Formula; Space group; System; Theory; Remark; Result
Zn2AlO2N; Cmc21; -; r2SCAN+rVV10; -; "density ρ 5.05 g/cm3; energy above the convex hull of competing phases 45 meV atom⁻¹; cohesive energy (E_coh) 4.64 eV/atom"
Ta3GaC2; P63/mmc; -; r2SCANh; -; "density ρ 13.50 g/cm3; energy above the convex hull of competing phases -11 meV atom⁻¹"
CuSbS; Pnma; -; r2SCAN+rVV10; -; "density ρ 5.44 g/cm3; energy above the convex hull of competing phases 49 meV atom⁻¹; cohesive energy (E_coh) 3.53 eV/atom; total density of states (TDOS) at EF 0.02 per eV per atom"
tetragonal boropollucite CsSi2BO6; -; -; r2SCAN meta-GGA; -; "depth of the electron polaron state below the conduction band minimum 3.48 eV; stabilization energy due to electron self-trapping 0.35 eV"
TaGe (111) surface; P2_13; -; r2SCAN meta-GGA; -; surface energy σ 2.11 J/m2
marcasite-type RuP2; Pnnm; -; DD-RSH-CAM with spin-orbit coupling; -; calculated DD-RSH-CAM minimum direct gap minus fundamental gap 0.77 eV
MnSnI4; C2/m; -; r2SCAN+U+rVV10; -; cell volume per atom 37.6 Å^3/atom
LiPdCdIn; F-43m; -; r2SCAN meta-GGA; -; mean E_vac for a set of vacancies 0.37 eV
double perovskite La2MgIrO6 (11-3) surface; -; -; r2SCAN meta-GGA; -; surface energy σ 1.42 J/m2
As2Se5 (131) surface; Fdd2; -; r2SCAN meta-GGA; perhaps lowered by a distortion; surface energy σ 0.21 J/m2
MnCo5Ga2; I4/mmm; -; r2SCAN meta-GGA; the magnetic order is undecided; "largest local moment 3.26 μ_B; magnetization 1.31 T; abs((N_↑ − N_↓)/(N_↑ + N_↓)) at EF 40 %; energy gain of the FM state over the most stable alternative spin configuration 4 meV per magnetic atom"
Nb2Co3Ga; P6_3/mmc; -; r2SCAN meta-GGA; -; B0 189 GPa
K2V3O8; P4bm; -; r2SCAN meta-GGA; -; cell volume per atom 15.9 Å^3/atom
Ti3ZnC2 MAX phase; -; -; r2SCAN meta-GGA; -; "density ρ 5.14 g/cm3; energy above the convex hull of competing phases 30 meV atom⁻¹; cohesive energy (E_coh) 5.89 eV/atom; total density of states (TDOS) at EF 0.35 per eV per atom"
Fe8Ir; R-3; -; r2SCAN meta-GGA; -; ΔEf -0.08 eV/atom
L21 Ni2HfAl (211) surface; -; without spin polarization; DFT (PBEsol); -; E_vac − EF 3.93 eV
Ba3O (001) surface; Cmme; -; r2SCAN meta-GGA; on (001), next to Ba; "r2SCAN activation energy for H2 dissociation from the gas phase 0.087 eV; E_ads(dissociated H2, adjacent fragments, r2SCAN) -1.76 eV; energy of the H2 dissociation transition state with the r2SCAN functional 0.09 eV"
YScO2; R-3m; (01-12) surface; DFT (PBEsol); -; surface energy σ 0.87 J/m2
Lu16Cu15MoO48; P-1; -; r2SCAN+U; -; ΔEf -2.33 eV/atom
MgGaAlO4; P4_122; antisite Mg on the Ga sublattice; r2SCAN, against HSE06's band edges; -; "acceptor transition level relative to the valence band maximum 1.67 eV; deepest defect transition level, from the nearer of the VBM and CBM 1.67 eV"
orthorhombic In2W3O12; -; -; DFT (PBEsol); -; ΔEf -2.01 eV/atom
ThPtGa; P-62m; -; r2SCAN meta-GGA; -; ΔEf -1.14 eV/atom
Li4OBr2; I4/mmm; -; r2SCAN meta-GGA; -; calculated smallest direct gap 5.60 eV
Pr2MgSi2; P4/mbm; -; r2SCAN meta-GGA; -; ρ(300 K) for 8 nm × 8 nm wire from r2SCAN 60.7 μΩ·cm